According to HSE06 (relaxed in HSE06), oxygen vacancy point defect in non-crystalline Ga2O3 (mean over sites) (remark: a learned potential made the glass; probably too shallow; leaves out levels buried in the valence band, so may be too shallow) has a filled Kohn-Sham defect level relative to the conduction band minimum, charge 0 of -2.49 eV. At the hybrid DFT (HSE06) level, oxygen vacancy (V_O) in amorphous indium gallium zinc oxide with In:Ga:Zn = 2:1:3 (mean over 3 sites with 1 In + 1 Ga + 2 Zn around the O site) (remark: a learned potential made the glass; probably too shallow; leaves out levels buried in the valence band; some of its traps are shallow in r2SCAN, and may ionise in a larger cell) shows a filled Kohn-Sham defect level relative to the conduction band minimum, charge 0 of -0.73 eV. According to hybrid DFT (HSE06), H interstitial in amorphous In-Ga-Zn-O (In:Ga:Zn = 5:1:3) (mean over sites) (remark: a learned potential made the glass; not checked against measurements; leaves out levels buried in the valence band, so may be too shallow; some of its traps are shallow in r2SCAN, and may ionise in a larger cell) has a filled Kohn-Sham defect level relative to the conduction band minimum (charge -1, as a hydroxyl beside two trapped electrons) of -0.53 eV. At the hybrid DFT (HSE06) level, oxygen vacancy in amorphous In–Zn–O (In:Zn = 1:3) (mean over 11 sites with 1 In + 3 Zn around the O site) (remark: a learned potential made the glass; probably too shallow; leaves out levels buried in the valence band; some of its traps are shallow in r2SCAN, and may ionise in a larger cell) shows a filled Kohn-Sham defect level relative to the conduction band minimum, charge 0 of -0.88 eV. According to hybrid DFT (HSE06), oxygen vacancy (V_O) in amorphous indium gallium zinc oxide with In:Ga:Zn = 3:1:2 (mean over 3 sites with 3 In around the O site) (remark: a learned potential made the glass; probably too shallow; leaves out levels buried in the valence band; some of its traps are shallow in r2SCAN, and may ionise in a larger cell) has a filled Kohn-Sham defect level relative to the conduction band minimum, charge 0 of -1.32 eV. According to hybrid DFT (HSE06), an O vacancy in amorphous In-Ga-Zn oxide (In:Ga:Zn = 2:1:1) (mean over 4 sites with 1 In + 1 Ga + 1 Zn around the O site) (remark: a learned potential made the glass; probably too shallow; leaves out levels buried in the valence band; some of its traps are shallow in r2SCAN, and may ionise in a larger cell) has a filled Kohn-Sham defect level relative to the conduction band minimum, charge 0 of -1.49 eV. At the DFT (r2SCAN) level, hydrogen-occupied oxygen vacancy (one H) in a-In-Ga-Zn-O, metal atomic ratio In:Ga:Zn = 2:3:1 (mean over sites) (remark: a learned potential made the glass; not checked against measurements; leaves out levels buried in the valence band, so may be too shallow; some of its traps are shallow in r2SCAN, and may ionise in a larger cell) shows a filled Kohn-Sham defect level relative to the conduction band minimum, charge -1 of -0.47 eV. At the hybrid DFT (HSE06) level, an H at an O vacancy site in amorphous In Ga oxide with In and Ga in the atomic ratio 1:5 (mean over 12 sites with 3 Ga around the site) (remark: a learned potential made the glass; not checked against measurements; leaves out levels buried in the valence band; some of its traps are shallow in r2SCAN, and may ionise in a larger cell) shows a filled Kohn-Sham defect level relative to the conduction band minimum, charge -1 of -1.54 eV. At the HISS level, interstitial H in amorphous Ga-Zn oxide (Ga:Zn = 2:1) (mean over sites) (remark: a learned potential made the glass; not checked against measurements; leaves out levels buried in the valence band, so may be too shallow; some of its traps are shallow in r2SCAN, and may ionise in a larger cell) shows a filled Kohn-Sham defect level relative to the conduction band minimum (charge -1, as a hydroxyl beside two trapped electrons) of -2.29 eV. At the HISS level, interstitial H in non-crystalline In-Ga oxide of metal ratio In:Ga = 2:1 (mean over sites) (remark: a learned potential made the glass; not checked against measurements; leaves out levels buried in the valence band, so may be too shallow; some of its traps are shallow in r2SCAN, and may ionise in a larger cell) shows a filled Kohn-Sham defect level relative to the conduction band minimum (charge -1, as a hydroxyl beside two trapped electrons) of -1.29 eV. At the hybrid DFT (HSE06) level, an H at an O vacancy site in amorphous In Zn oxide with In and Zn in the atomic ratio 1:5 (mean over 7 sites with 4 Zn around the site) (remark: a learned potential made the glass; not checked against measurements; leaves out levels buried in the valence band; some of its traps are shallow in r2SCAN, and may ionise in a larger cell) shows a filled Kohn-Sham defect level relative to the conduction band minimum, charge -1 of -0.42 eV. According to hybrid DFT (HSE06), V_O filled by one H in amorphous InGaZnO4 (cooling rate = 3 K/ps) (mean over 3 sites with 1 In + 1 Ga + 2 Zn around the site) (remark: a learned potential made the glass; not checked against measurements; leaves out levels buried in the valence band; some of its traps are shallow in r2SCAN, and may ionise in a larger cell) has a filled Kohn-Sham defect level relative to the conduction band minimum, charge -1 of -0.84 eV.